DFT results

Within r²SCAN, N on C's site at the Si core of the Lomer edge dislocation in C1 Si1 (F-43m) (Burgers vector 1/2⟨110⟩, line along ⟨110⟩, glide plane (001), core structure: 5/7 ring, one defect per 12.3 Å of line) (remark: this method missed its lab check in Si; the crystal between the cell's cores is strongly sheared) is found to have a defect–dislocation interaction energy, attraction counted as positive, Fermi energy 0.34 eV above the valence band edge of 0.62 eV and a defect–dislocation interaction energy, attraction counted as positive, Fermi energy 1.66 eV above the valence band edge of 0.62 eV.

Within transition-state theory on optB88-vdW//r2SCAN+rVV10, the reaction HfCp(OMe)3 → Hf(OMe)3* + C5H5* (HfCp(OMe)3 = (cyclopentadienyl)trimethoxohafnium) on bare W(110) (1.13 nm² cell, gas at 10 Pa) (remark: r2SCAN+rVV10 missed its lab check on sticking probabilities; the product can fall back, so it assumes a further step that takes 1 s; with estimated vibrations) is found to have a lg(r_net / s⁻¹) per site, competing pathways excluded, T = 150 °C of -3.6, a lg(r_net / s⁻¹) per site, competing pathways excluded, T = 250 °C of -0.5, a lg(r_net / s⁻¹) per site, competing pathways excluded, T = 350 °C of 0.3 and a lg(r_net / s⁻¹) per site, competing pathways excluded, T = 450 °C of 0.3.

the reaction Hf(N(CH3)2)2(NH)* → Hf(N(CH3)2)2* + NH* on Hf/N-terminated HfN(100) was studied in RPBE//rev-vdW-DF2 (remark: this method puts whole depositions too far uphill; the program warned about an electronic state), where its energy change of the surface reaction, each species adsorbed on its own equals 1.26 eV.

Within r2SCAN on HSE06 geometries, Al on Si's site next to interstitial Cu in α-quartz SiO2 (P3221) (charge -1, spin 1/2, about C2 symmetry, nucleus: O with 2 Si at 1.59 to 1.65 Å, 3.54 Å from the atom with the most spin, mean of 2 alike) (remark: this charge is never the stable one) is found to have a ¹⁷O CQ of -5.24 MHz and a ∫(ρ↑ − ρ↓) dV over the atom's Voronoi cell of 0.013 electrons.